Computed values

Q: What does r²SCAN+rVV10//rev-vdW-DF2 give for the reaction Cu(P(CH3)3)(acac)* → Cu(acac)* + P(CH3)3* on Al/Cu-terminated θ-CuAl2(101) (acac: acetylacetonate) (remark: the same calculation in rev-vdW-DF2 missed its lab check)?
A: The reaction barrier measured from the adsorbed reactant is 0.35 eV and the transition-state energy referenced to the vapour-phase reactant is -2.69 eV.

Task: estimate the optB88-vdW//rev-vdW-DF2 result for SiH₃N(CH₃)₂(ads) → N(CH₃)₂(ads) + SiH₃(ads) on NbSi₂(101̄2) (Si termination, Nb precoverage 16.9 nm⁻²) (1.53 nm² cell) (remark: the same calculation in rev-vdW-DF2 missed its lab check on clean surfaces' barriers; the surface itself rearranges; counts from the reactant's rearranged layer; the layer is metastable; only an estimate, as no saddle converged; the clean surface's value is doubtful).
Answer: transition-state destabilisation relative to the clean surface, both energies referenced to the gas (positive = less stable) -1.72 eV

Task: estimate the rev-vdW-DF2 with HSE06 band edges result for a rhodium-on-barium substitution in rhombohedral BaTiO₃ (R3m) (with the pure elements as reservoirs) (remark: not checked against measurements).
Answer: midgap formation energy 7.67 eV and most stable charge state with the Fermi level at midgap 1 e

Task: estimate the transition-state theory on PBEsol result for an isolated Bi atom adsorbed at the B-type ledge of Ru(0001) (triangular microfacet geometry) (remark: the same calculation in r2SCAN+rVV10 missed its lab check on barriers).
Answer: single-path hop rate of a step-attached adatom along the step foot at 25 °C 12000 s⁻¹, single-path hop rate of a step-attached adatom along the step foot at 100 °C 490000 s⁻¹, single-path hop rate of a step-attached adatom along the step foot at 250 °C 3.3e+07 s⁻¹ and single-path hop rate of a step-attached adatom along the step foot at 400 °C 3.4e+08 s⁻¹

Task: estimate the r²SCAN with a full core hole result for an O atom (neighbours Ga at 1.85 Å (which has 4 O), Zn at 1.92 Å (5 O), In at 2.04 Å (5 O); 3.28 Å from the defect) at an O vacancy (charge 0; the missing O was bonded to 1 In, 1 Ga and 2 Zn; nearest metals Ga at 1.6 Å, In at 1.6 Å, Zn at 2.7 Å, Zn at 2.9 Å and Ga at 3.1 Å) in a-InGaZnO (In:Ga:Zn = 1:1:2) (remark: such values missed their lab check; a learned potential made the glass).
Answer: O K-edge absorption onset shift relative to the same atom without the defect -0.11 eV and change in oxygen K-edge X-ray absorption centroid energy from that of the same atom without the defect 0.37 eV

Q: What does r²SCAN ΔSCF give for a phosphorus vacancy in GaP (charge +3, atom: Ga with 3 P at 2.29 Å, 2.9 Å from the defect) (remark: such values missed their lab check, which had only other elements; one k-point can split like atoms by about 0.3 eV)?
A: The initial-state Ga 2p binding-energy shift with respect to the pristine crystal is 1.46 eV.

Task: estimate the rev-vdW-DF2 result for an ordered monolayer of the phosphonic acid C4H11O3P (R-PO(OH)2 → RPO3H* + H*, R = butyl, H* on a surface anion) on clean rutile SnO₂(110) (2.33 molecules per nm², 1 per cell) (remark: not checked against measurements; sensitive to the slab's thickness; protons moved, so the layer isn't quite the equation's product).
Answer: energy of reaction per attached molecule starting from the unfunctionalised substrate and the gas (negative if downhill) -3.97 eV and reaction energy per unit area relative to the uncoated surface and gas-phase molecules (negative = favorable) -9.2 eV/nm²

Q: What does PBEsol give for the band of the Si-Si stretch of SiH2 bonded to C and Si (mixed with the motion of the slab's own bonds; one mode per cell) at the reacting site after the step SiH3CH3(g) → SiH2CH3* + H* (at the two atoms of one dimer (bare Si and bare Si)) on clean Si₀.₂₅Ge₀.₇₅(001)-(2×1) surface (2.5 nm² cell) (remark: the product may have lower forms)?
A: The harmonic wavenumber is 448 cm^-1.

Q: What does PBEsol on HSE06 geometries give for the oxygen–zirconium complex (O_{N}–Zr_{Al}) in AlN (charge 0, spin 1, about Cs symmetry, nucleus: O with 3 Al at 1.82 to 1.97 Å and 1 Zr at 2.21 Å, part of the defect, 2.21 Å from the atom with the most spin) (remark: the ground state is unsure)?
A: The ¹⁷O A_iso is -16.9 MHz, the axial component of the ¹⁷O hyperfine tensor, (A∥ − A_iso)/2 is -3.63 MHz, the e²qQ/h for ¹⁷O is 1.54 MHz and the net spin within the atom's Voronoi cell is 0.117 electrons.

Q: What does ωB97X-D3(BJ) give for the reactant complex of the gas-phase protonolysis Co(acac)2 + HN(CH₃)₂ → Co(N(CH₃)₂)(acac) + Hacac (quartet; Hacac: acetylacetone (enol), acac: acetylacetonate)?
A: The entropy with respect to the infinitely separated reactants (298 K, 1 bar) is -155.0 J/(mol K), the Hirshfeld charge of the first reactant fragment is -0.21 e and the spin density summed over the first reactant's atoms is 2.94.

Q: What does HSE06 give for an iridium-on-gallium substitution in GaAs (charge +1, spin 1/2, about C3v symmetry, nucleus: Ga with 4 As at 2.45 to 2.46 Å, 7.97 Å from the atom with the most spin, mean of 3 alike) (remark: sensitive to the k-mesh)?
A: The net spin within the atom's Voronoi cell is 0.005 electrons, the PAW-sphere s spin population of the atom is 0.001 electrons and the local p-channel spin population (PAW-sphere projection) is 0.003 electrons.

Task: estimate the LAK on r²SCAN geometries result for an In atom (bonded to 5 O; 2.87 Å from the defect) at interstitial H (charge +1; as a hydroxyl; nearest metals In at 2.6 Å, In at 2.8 Å, In at 2.9 Å, In at 2.9 Å and In at 3.1 Å) in amorphous In-Zn-O with In:Zn = 5:1 (remark: such values missed their lab check, which had only other elements; a learned potential made the glass).
Answer: nuclear quadrupole interaction constant C_Q(¹¹⁵In) -254 MHz

Q: What does HSE06 give for an O vacancy with 2 N in place of 2 O beside it near the interface of monoclinic HfO2(001) on amorphous SiO2 (0.7 Å into the monoclinic HfO2 from interface 1) (remark: one site in one model; this method missed its lab check)?
A: The Fermi-contact term A_iso for Hf-177, atom of highest spin density, q = -1 is 258.8 MHz.

Q: What does PW6B95-D3(BJ)//ωB97X-D3(BJ) give for the gas-phase abstraction Ru(Me-amd)2(CO)2 + CH3 → Ru(CH3NC(CH3)NCH2)(Me-amd)(CO)2 + CH4 (Me-amd: N,N'-dimethylacetamidinate) (remark: the same calculation in ωB97M-V missed its lab check on activation energies)?
A: The H(TS) − H(separated reactants) at 298 K on the doublet (S = 1/2) surface is 16.4 kJ mol⁻¹.

Q: What does r²SCAN on HSE06 geometries give for the gold–antimony complex (Au_{Si}–Sb_{Si}) in Si (charge -1, spin 1/2, about Cs symmetry, nucleus: Si with 4 Si at 2.36 to 2.37 Å, 5.89 Å from the atom with the most spin, mean of 2 alike)?
A: The net spin within the atom's Voronoi cell is 0.036 electrons.

Task: estimate the r²SCAN+rVV10 on r²SCAN geometries result for an interstitial Ag impurity in hydrogenated silicon carbonitride dielectric (amorphous SiCN:H, [H] = 39 at.%) (charge 0, mean over cells' lowest sites) (remark: not checked against measurements; the glass is a bond-switching model).
Answer: solution energy with bulk silver as the reference state 2.14 eV and solution energy relative to an isolated Ag atom -1.03 eV